| Compound | Space group | Case | Functional | Remark | Calculated smallest direct gap [eV] | experiment |
|---|---|---|---|---|---|---|
| 1T-SnSe2 | P-3m1 | - | PBE+D3(BJ) | doubtful | 0.839 | smallest direct gap = 1.97 eV (CdI2 type, single crystal, 77 K, allowed direct transitions, optical absorption edge) |
| (100)-oriented ordered Ge0.5Si0.5O2 surface | P-421m | 4.3 Å thick film | HSE06@PBE | - | 4.993 | - |
| (11-20)-oriented ordered Mg0.2Zn0.8S surface | R3m | 3.9 Å thick film | DFT (PBE) | - | 3.018 | - |
| MoSeTe | P63mc | sheet, 2 layers | rSCAN | - | 0.831 | - |